Calculated properties

Formula & Space group & Case & Functional & Remark & Result \\
\hline
θ-Al2O3 & - & N_O-Mg_Al pair & DFT-HSE06 & Mg_Al–N_O(+3) has rearranged away from the named sites; the host may rearrange around Mg_Al–N_O(+3) & complex binding energy (Fermi energy at the valence band edge, positive = bound) 1.22 eV \\
K2Mg2AsP & P4mm & As vacancy, in the growth that favours it most & r²SCAN+rVV10 with HSE06 band edges & - & ΔE_f(q = +3) with the Fermi energy at the VBM -0.36 eV; ΔE_f(q = +2) with the Fermi energy at the VBM -0.58 eV; ΔE_f(q = +1) with the Fermi energy at the VBM -0.10 eV; ΔE_f(q = 0) with the Fermi energy at the VBM 1.94 eV; ΔE_f(q = -1) with the Fermi energy at the VBM 4.42 eV; ΔE_f(q = -2) with the Fermi energy at the VBM 7.40 eV \\
cubic BaTiO3 & Pm-3m & V_O^{0}, O-rich regime & DFT-r2SCAN & Another defect let the crystal relax to a form that is 6 meV per atom lower, so the crystal is unstable at 0 K, and these numbers are for the undistorted form & formation energy 4.80 eV \\
ordered Ba0.75Sr0.05Ca0.2(001) surface & P4/mmm & outermost layer 2 Ba, subsurface BaCa, 2 Ba and BaCa & DFT-r2SCAN & - & WF 2.35 eV \\
Sr2Si2Se5 & P21/c & - & r²SCAN+rVV10 with HSE06 band edges & - & p-type Fermi-level pinning energy relative to the valence band maximum 0.44 eV; E_C − E_F at the n-type dopability limit 0.88 eV \\
Zn2SiO4-III & Pnma & V_O^{0}, 8d (0.16, 0.55, 0.8), O-rich chemical potentials & DFT-r2SCAN & - & formation energy 5.17 eV \\
BiIn2S4(011) surface & Imma & outermost layer In, subsurface 2 S & r²SCAN+rVV10 & - & WF 4.95 eV \\
Eu2Cu(SO4)2(TeO3)2(011) surface & P-1 & outermost layer a half-occupied layer of O, subsurface O, a half-occupied layer of S, O, a half-occupied layer of O and Eu & DFT-r2SCAN & - & specific surface energy 0.48 J/m² \\
bixbyite Y2O3 & - & H_i-H_i pair & DFT-r2SCAN & - & trap level E_t − E_v (2+/0) 2.31 eV; trap level E_t − E_v (0/2-) 3.06 eV \\
NiSi3P2(102) surface & P1 & outermost layer Si, subsurface 2 P & DFT-r2SCAN & - & WF 5.32 eV \\
tetragonal CaTiO3 perovskite(001) surface & - & outermost layer CaO, subsurface TiO2, from the bulk band edges & DFT-HSE06 & - & ionization potential (IP) 4.96 eV \\
Al2CS & P-4m2 & Er_Al & r²SCAN with HSE06 band edges & - & no-phonon line energy for hole trapping by the defect in charge state 0 0.71 eV; lattice relaxation energy for hole capture by the 0 charge state 0.39 eV; mean phonon energy of the q → q + 1 hole-capture transition with q = 0 40 meV; lower bound on the electron–phonon coupling strength (Huang–Rhys S) for hole capture at defect charge 0 9.7; classical hole capture barrier (q = 0) 0.06 eV \\